Computed values

Within SevenNet-l3i5 (machine-learned potential), RuWO5 (Amm2) is found to have a lowest Γ-point phonon frequency excluding acoustic modes (imaginary reported as negative) of 81.62 cm-1.
Within r2SCAN, vacancy-ordered double perovskite cesium tellurium chloride is found to have a lowest Γ-point phonon frequency excluding acoustic modes (imaginary reported as negative) of 47.55 cm-1.
Within Stillinger-Weber (force field), Cd4Hg2STe5 (P3m1) is found to have a lowest Γ-point phonon frequency excluding acoustic modes (imaginary reported as negative) of 23.33 cm-1.
Within PBE, 2H-YCuO2 (P = 12 GPa) is found to have a lowest Γ-point phonon frequency excluding acoustic modes (imaginary reported as negative) of 14.68 cm-1 and an ε_∞ (isotropic average) of 5.061.
Within PET-MAD-S 1.6 (machine-learned potential), InGaAlP3 (Cm) is found to have a lowest Γ-point phonon frequency excluding acoustic modes (imaginary reported as negative) of 82.55 cm-1.
CuAu-ordered GaAlN2 (uniaxial [001] strain of -3%) was studied in PET-OMat-S (machine-learned potential), where its lowest Γ-point phonon frequency excluding acoustic modes (imaginary reported as negative) equals 257.1 cm-1.
Within LDA, tellurium-I is found to have a lowest Γ-point phonon frequency excluding acoustic modes (imaginary reported as negative) of 79.72 cm-1.
Mo2SeTe3 (P3m1) (uniaxial [11-20] strain of +2%) was studied in PET-MAD-S 1.6+D3(BJ) (machine-learned potential), where its lowest Γ-point phonon frequency excluding acoustic modes (imaginary reported as negative) equals 19.80 cm-1.
Ga2BAs3 (P3m1) ((0001)-plane biaxial strain: +1%) was studied in r2SCAN, where its lowest Γ-point phonon frequency excluding acoustic modes (imaginary reported as negative) equals 60.43 cm-1.
W2MoSi6 (C222) ((001)-plane biaxial strain: +0.75%) was studied in MACE-MPA-0 (machine-learned potential), where its lowest Γ-point phonon frequency excluding acoustic modes (imaginary reported as negative) equals 121.8 cm-1.
Within PBEsol, pyrite-type CdS2 (Pa-3) (+3% uniaxial strain along [111]) is found to have a lowest Γ-point phonon frequency excluding acoustic modes (imaginary reported as negative) of 50.71 cm-1, an ε_∞ (isotropic average) of 8.079 and a long-wavelength refractive index n_∞ averaged over polarisation directions of 2.842.
Within PW91, LiBiO2 (I41/amd) is found to have a lowest Γ-point phonon frequency excluding acoustic modes (imaginary reported as negative) of -160.8 cm-1.
Within GFN1-xTB (tight binding), HfSi4C5 (P3m1) is found to have a lowest Γ-point phonon frequency excluding acoustic modes (imaginary reported as negative) of 55.49 cm-1.
Within PBE, alpha-cristobalite SiO2 (P41212) is found to have a lowest Γ-point phonon frequency excluding acoustic modes (imaginary reported as negative) of 61.41 cm-1.
Within MACE-MPA-0+D3(BJ) (machine-learned potential), BaMgHfTiO6 (F-43m) is found to have a lowest Γ-point phonon frequency excluding acoustic modes (imaginary reported as negative) of -253.3 cm-1.
Within PET-MAD-S 1.6 (machine-learned potential), gamma-germanium nitride (Fd-3m) ((001)-plane biaxial strain: -1.5%) is found to have a lowest Γ-point phonon frequency excluding acoustic modes (imaginary reported as negative) of 150.4 cm-1.
Within PET-OMat-S+D3(BJ) (machine-learned potential), Al2SeS (P-6m2) is found to have a lowest Γ-point phonon frequency excluding acoustic modes (imaginary reported as negative) of 25.97 cm-1.
Within MACE-MPA-0 (machine-learned potential), NaLiCu2S2 (Immm) is found to have a lowest Γ-point phonon frequency excluding acoustic modes (imaginary reported as negative) of -29.17 cm-1.
CuGaSSe (Cc) was studied in PET-OMat-S (machine-learned potential), where its lowest Γ-point phonon frequency excluding acoustic modes (imaginary reported as negative) equals 67.29 cm-1.
Cd4Zn4Te7Se (P3m1) was studied in PET-OMat-S (machine-learned potential), where its lowest Γ-point phonon frequency excluding acoustic modes (imaginary reported as negative) equals 27.67 cm-1.
Within PET-OMAD-S (machine-learned potential), γ-TiAl (P4/mmm) (at 9 GPa) is found to have a lowest Γ-point phonon frequency excluding acoustic modes (imaginary reported as negative) of 296.3 cm-1.
MgCdZn2O4 (Pm) was studied in MACE-MPA-0 (machine-learned potential), where its lowest Γ-point phonon frequency excluding acoustic modes (imaginary reported as negative) equals 66.24 cm-1.
In3Ga3P5As (P3m1) was studied in GFN1-xTB (tight binding), where its lowest Γ-point phonon frequency excluding acoustic modes (imaginary reported as negative) equals 22.03 cm-1.
CdHgSTe (Pmm2) was studied in PET-MAD-S 1.6 (machine-learned potential), where its lowest Γ-point phonon frequency excluding acoustic modes (imaginary reported as negative) equals 20.12 cm-1.